First-principles data

formula & space group & system & theory & remark & result \\
\hline
monoclinic ZrO2 & P21/c & Ge on Zr's site next to Y on Zr's site, in its lowest form at each charge & r²SCAN & not checked against measurements & lowest of the three principal elastic dipole components, charge -1, Fermi level pinned to the VBM (positive = lattice dilation) -7.8 eV; intermediate principal component of the defect elastic dipole in charge state -1, Fermi energy at the valence-band maximum, positive for a defect that expands the host 3.5 eV; largest elastic dipole eigenvalue at charge -1, Fermi energy at the valence-band maximum (positive if the lattice expands) 11.0 eV \\
Pt on Si's site near the interface of HfO2/SiO2 on Si0.75Ge0.25(001) strained to Si & - & 3.1 Å into the Si0.75Ge0.25 from interface 1, the upper (001) face of Si0.75Ge0.25 against SiO2 & HSE & one site in one model & E$_t$ − E$_v$ (0/-1), Si$_{0.75}$Ge$_{0.25}$ 0.54 eV; E$_t$ − E$_v$ (-1/-2), Si$_{0.75}$Ge$_{0.25}$ 0.90 eV \\
hexagonal GeO$_2$ & - & Y-on-Ge substitution complexed with an Y-on-Ge substitution, charge -1, spin 1/2, about C1 symmetry, nucleus: O with 2 Ge at 1.73 to 1.80 Å, 2.53 Å from the atom with the most spin & r2SCAN on HSE06 geometries & this charge is never the stable one & ¹⁷O NQCC -7.08 MHz; N↑ − N↓ in the atom's Voronoi cell 0.054 electrons \\
amorphous SiO2 between Ru(0001) electrodes with 1.1 more O per nm² & - & Si atom (bonded to 3 O at 1.63 to 1.66 Å and 1 Si at 2.51 Å; 1.4 Å from the defect's centre; 4.8 Å into the amorphous SiO2 from the electrode's outer plane) at an O vacancy (3.8 Å into the amorphous SiO2 from the electrode's outer plane) in a stack & LAK ΔSCF on r2SCAN geometries & atoms' shifts narrowly missed their lab check; one small model of the interface; the shift's zero is unsure by a few tenths of an eV; the frozen core made Si's shifts 12% too large in test molecules & shift in the silicon 2p core-electron binding energy from its mean between 3 and 5.5 Å from the metal in defect-free amorphous SiO$_2$ -1.09 eV \\
Si dangling-bond defect of the Si_2O≡Si type near the interface of HfO$_2$ on Si(001) & - & 0.4 Å into the Si from interface 1, the upper (001) face of Si against HfO2, total charge 0, reaction: Si-H + NH3 → Si-NH2 + H2 & RPBE + transition-state theory with a kT/h prefactor & one path at one site in one model; not checked against measurements & log10(k$_f$/s⁻¹) with zero-point energy correction at 125 °C -2.5; log10(k$_f$/s⁻¹) with zero-point energy correction at 400 °C 4.0 \\
anatase TiO2 & I41/amd & N on O's site next to N on O's site, charge +1, spin 1/2, about Cs symmetry, nucleus: O with 3 Ti at 1.93 to 1.95 Å, 3.08 Å from the atom with the most spin, mean of 2 alike & PBEsol on HSE06 geometries & this charge is never the stable one & a$_{iso}$(¹⁷O) -1.23 MHz; ¹⁷O anisotropic hfi parameter (A∥ − a)/2 -0.88 MHz; ¹⁷O NQCC -0.72 MHz; N↑ − N↓ in the atom's Voronoi cell 0.007 electrons \\
zinc-blende SiGe & F-43m & Sn-on-Ge substitution complexed with a vacancy on the Si sublattice, an ordered alloy, charge 0, spin 1, about C3v symmetry, nucleus: Si with 3 Ge at 2.39 to 2.44 Å and 1 Sn at 2.70 Å, 4.31 Å from the atom with the most spin, mean of 3 alike & HSE & the ground state is unsure; probably depends on the cell's size; the isotropic part lacks core polarization & smallest-magnitude principal value of the ²⁹Si hyperfine tensor -20.9 MHz; ²⁹Si A-tensor principal component of second-largest magnitude -21.0 MHz; largest-magnitude principal value of the ²⁹Si hyperfine tensor -33.6 MHz \\
FeSi-type RuSi & P2$_1$3 & Pt in an interstitial position & r2SCAN with HSE06 band edges & an unsure finite-size correction; a lower state may be missing; spin-orbit coupling matters here, and is left out; less sure for a partly filled d or f shell; a charge may not be stable; this method missed its lab check & E(+/0) - E$_{VBM}$ 0.33 eV; E$_{CBM}$ - E(+/0) 0.41 eV; E(0/−) - E$_{VBM}$ 0.47 eV; E$_{CBM}$ - E(0/−) 0.28 eV; E(−/2−) - E$_{VBM}$ 0.56 eV; E$_{CBM}$ - E(−/2−) 0.18 eV \\
a (100) superlattice of anatase TiO2 and SiO2 & - & 2 and 2 cation planes in turn, stress-free, space group P2/m, the ideal anatase cell's axes, single domain at 0 K and fixed strain & r2SCAN+rVV10 with PBEsol's Born charges and ε∞ & this method missed its lab check & smallest principal static dielectric constant ε$_s$,min 10.9; middle eigenvalue of the static dielectric tensor 14.6; largest eigenvalue of the static dielectric tensor 24.4 \\
SiO$_2$(101) (α-cristobalite, 4.9 single silanols/nm²) & - & reaction O-AlEt2* + N2H4 → O-AlEt(NHNH2)* + C2H6 (co-reactant's ligand exchange; following O-H* + AlEt3 → O-AlEt2* + C2H6; the grafted Al is bonded to one O and one OH of the surface), simulation cell of area 1.63 nm² & r2SCAN+rVV10 & - & lower bound on the imaginary frequency of the transition state 847 cm-1 \\
amorphous ternary oxide containing indium and zinc in a mole ratio of 1 to 2 & - & O atom (bonded to 1 In and 3 Zn; 3.84 Å from the defect) at an O vacancy (charge +2; the missing O was bonded to 1 In and 3 Zn; nearest metals Zn at 2.3 Å, In at 2.4 Å, Zn at 2.8 Å, Zn at 2.9 Å and Zn at 3.0 Å) & r²SCAN & not checked against measurements; a learned potential made the glass; without the cell's charged background, about 0.2 eV higher per unit of positive charge; with the core hole its sign may differ & initial-state ΔBE(O 1s) vs. the O mean in the defect-free film 0.35 eV; initial-state O 1s core-level binding energy shift relative to the same atom in the defect-free structure -0.15 eV \\
amorphous ternary oxide containing indium and zinc in a mole ratio of 1 to 5 & - & Zn atom (bonded to 4 O; 3.85 Å from the defect) at an O vacancy (charge +2; the missing O was bonded to 4 Zn; nearest metals Zn at 1.7 Å, Zn at 2.4 Å, Zn at 2.7 Å, Zn at 2.9 Å and In at 3.1 Å) & LAK on r2SCAN geometries & such values missed their lab check; a learned potential made the glass; includes a lasting rearrangement of the glass & ⁶⁷Zn C_Q 30.4 MHz \\
the gas-phase dissociative ionization e⁻ + Fe(CO)3(PF3) → Fe(CO)3 + PF3⁺ + 2 e⁻ & - & - & r2SCAN-D4//ωB97X-D3(BJ) & not checked against measurements; a ground state's spin is unsure & thermodynamic threshold (T = 0 K) 12.56 eV \\
4H-SiC & - & Mg-on-Si substitution complexed with a P-on-C substitution, 4H phase, net charge 0, total spin 1/2, k sites of the carbon and silicon sublattices, approximate point group Cs & r2SCAN on HSE06 geometries & - & net spin magnetization summed over all C sites 0.89 electrons; net spin magnetization summed over all Mg sites 0.05 electrons; net spin magnetization summed over all P sites 0.03 electrons; net spin magnetization summed over all Si sites 0.03 electrons \\
the gas-phase protolysis Zr(OH)F3 + H2O → Zr(OH)2F2 + HF & - & - & r2SCAN-D4//ωB97X-D3(BJ) & the same calculation in ωB97M-V missed its lab check on activation energies; the saddle lies below the separated products & activation enthalpy at 298 K relative to the separated reactants on the singlet surface 1.5 kJ/mol \\
enol tautomer of hexafluoroacetylacetone adsorbed on a bare platinum (111) surface & - & molecularly adsorbed at 0.94 per nm² & r2SCAN+rVV10 & this method missed its lab check & E$_{ads}$ (negative for stable adsorption) -1.67 eV \\
RuO2 & P42/mnm & rutile-type structure & r²SCAN & - & Bader atomic charge on Ru, site with 6 O neighbours 1.84 e; Bader atomic charge on O, site with 3 Ru neighbours -0.92 e \\
Cu(111)-mediated dissociation SiH$_3$N(C(CH$_3$)(NCH(CH$_3$)$_2$))(CH(CH$_3$)$_2$)_ad → SiH$_2$N(C(CH$_3$)(NCH(CH$_3$)$_2$))(CH(CH$_3$)$_2$)_ad + H_ad & - & - & harmonic transition-state theory on RPBE//rev-vdW-DF2 & - & log10 of the reverse rate coefficient in s⁻¹ per surface site at 300 °C, for unit coverages of the reacting species 5.7; log10 of the reactive sticking coefficient at 300 °C -17.8 \\
TiSi$_2$ & Cmcm & unsupported nanowire of diameter 1.04 nm with its axis along [100], made, 21-atom Ti$_7$Si$_{14}$ repeat unit & r²SCAN & - & mean change in bond length after relaxation, relative to the as-cut structure -0.9 %; maximum internuclear distance across the wire 9.8 Å \\
chlorine-terminated m-HfO$_2$(-111) with a Cl surface density of 9.2 nm⁻² & - & ligand transfer Cl* + Si(CH3)3(NMe2) → NMe2* + SiCl(CH3)3, which hands NMe2 to a top Hf atom (originally bonded to 4 O and 3 Cl), cell area 1.31 nm² & RPBE//r2SCAN+rVV10 & not checked against measurements; includes the strain of a crowded layer & adsorption energy before reaction (negative if bound) 0.29 eV; energy of reaction from isolated reactants to desorbed products, with the surface in its most stable structure found 0.77 eV \\
surface reaction SiH$_3$N(CH$_3$)$_2$* → N(CH$_3$)$_2$* + SiH$_3$* over Si-terminated tetragonal WSi$_2$(112) pre-covered by 6.4 Br atoms per square nanometre & - & A = 1.24 nm² & r2SCAN+rVV10//rev-vdW-DF2 & the same calculation in rev-vdW-DF2 missed its lab check on clean surfaces' barriers; the surface itself rearranges; the layer has a lower arrangement that the search missed & intrinsic activation energy of the surface step, from the adsorbed reactant 1.77 eV \\
amorphous In-Ga-Zn oxide (In:Ga:Zn = 2:3:1) & - & O atom (bonded to 2 In and 2 Zn at 2.00 to 2.21 Å), defect-free, quenched sample 5 & LAK on r2SCAN geometries & such values missed their lab check; a learned potential made the glass & ¹⁷O C_Q 1.98 MHz \\
HfZrO$_4$ & Pc & La-on-Zr substitution complexed with a W-on-Hf substitution, polar orthorhombic phase, Hf and Zr in alternate (001) planes, charge -2, spin 3/2, about C1 symmetry, nucleus: Hf with 7 O at 2.04 to 2.25 Å, 3.41 Å from the atom with the most spin & r2SCAN on HSE06 geometries & - & N↑ − N↓ in the atom's Voronoi cell 0.011 electrons \\
single Mn adatom at an A step (with a square microfacet) of Ag(111) & - & - & transition-state theory on r2SCAN+rVV10 & this method missed its lab check on barriers; the adatom is metastable, as it's lower once it enters or rearranges the surface; the prefactor is assumed, and may be tenfold off & Γ$_{ex}$ per path for step descent at 25 °C 3.1e+08 s⁻¹; Γ$_{ex}$ per path for step descent at 100 °C 1.7e+09 s⁻¹; Γ$_{ex}$ per path for step descent at 250 °C 1.2e+10 s⁻¹; Γ$_{ex}$ per path for step descent at 400 °C 3.7e+10 s⁻¹ \\
oxygen interstitial close to the amorphous HfO$_2$/amorphous InGaZnO$_4$ interface & - & 3.2 Å into the amorphous HfO2 from interface 2, bonded to 1 Hf + 1 O at charge +2, bonded to 1 Ga + 2 In + 1 Zn at charge -2 & HSE & one site in one model; the defect moves or rebonds away from this site; its depth differs with its charge; this method missed its lab check & isotropic part of the 17O hyperfine tensor at the atom with the largest spin, charge state -1 -81.0 MHz \\
gaseous NbCl4(OiPr) & - & name: tetrachloro(isopropoxo)niobium & ωB97M-V//ωB97X-D3(BJ) & not checked against measurements & IE_v 10.56 eV; EA_v 1.93 eV; EA_adiab 2.96 eV; vertical electron detachment energy of the anion 3.21 eV \\
gaseous W(NH2)3Cl2 & - & - & ωB97M-V//ωB97X-D3(BJ) & - & 2S+1 (ground state) 2 \\
InAl$_3$P$_4$ & P-43m & K-on-In substitution, atomically ordered alloy & r2SCAN with HSE06 band edges + a polaron self-interaction correction & a charge may not be stable; the host's gap may be too narrow & E(−/2−) - E$_{VBM}$ 1.52 eV; E$_{CBM}$ - E(−/2−) 0.88 eV \\
bulk diffusion of Zr in fcc Rh & - & - & GGA-PBEsol & the same calculation in r2SCAN missed its lab check & Q = E$_f$ + E$_m$ (E$_f$ = 0 if no defect must form) 3.80 eV \\
amorphous SiOₓ with x = 1.75 (modelled as Si40O70) & - & reaction Si-O + HCl → Si-Cl + H-O of one molecule with one Si-O bond, at one 1.64 Å bond picked for a low product, with the attacked Si bonded to 3 O and 1 Si, and the leaving O to 2 Si at an angle of 139° to the bond & PBE0-D3(BJ) on r2SCAN+rVV10 geometries & barely checked against measurements; the glass is a bond-switching model; probably about 0.2 eV too low, to judge by coupled cluster on molecules & relative TS energy ΔE$_{TS}$ (w.r.t. the gas-phase reactant and guest-free glass) 1.18 eV; energy barrier relative to the most stable pre-reaction complex at the bond 0.51 eV \\
clean GaN(0001)-(2×2) surface with Ga adatoms & - & reaction SiH2Cl2(g) → SiH2Cl* + Cl* (dissociative adsorption; SiH2Cl goes to the Ga adatom and Cl to the Ga rest atom) at an adatom and the nearest rest atom (bare Ga and bare Ga), surface supercell of 1.05 nm² & RPBE//r2SCAN+rVV10 & r2SCAN+rVV10 missed its lab check on barriers & surface reaction barrier from the adsorbed reactant, E$_{act}$ 0.17 eV; E$_{TS}$ − E(separated reactants) 0.51 eV; overall energy barrier (largest rise from any state to a later one) 0.51 eV \\
amorphous Ga-Zn oxide (Ga:Zn = 1:2) & - & O atom (bonded to 2 Ga and 2 Zn; to 1 Ga and 2 Zn without the defect; 2.50 Å from the defect) at an O vacancy (charge 0; the missing O was bonded to 2 Ga and 1 Zn; nearest metals Zn at 1.5 Å, Ga at 1.9 Å, Ga at 2.4 Å, Zn at 3.2 Å and Zn at 3.4 Å) & r²SCAN & not checked against measurements; a learned potential made the glass; with the core hole its sign may differ & initial-state ΔBE(O 1s) vs. the O mean in the defect-free film 0.32 eV; initial-state O 1s core-level binding energy shift relative to the same atom in the defect-free structure 0.35 eV \\